With LC-ωPBE-D3(BJ)/SMD//B3LYP-D4, we obtain for the HF2⁻-induced splitting of the Si–N bond of the water-solvated silicon nitride cluster Si(NHSiH3)3-NH2 (3 additional explicit H₂O, etchant at 1 mol L⁻¹, associative reaction path) (remark: this method missed its lab check; ωB97M-V's Si-N barriers are far below those from measured etch rates) an activation free energy at 25 °C (largest rise from the reactants or any earlier minimum) of 40.5 kJ/mol and a log10 of the reaction rate per bond in 1/s from the Eyring equation at 25 °C with 1 M etchant of 5.7.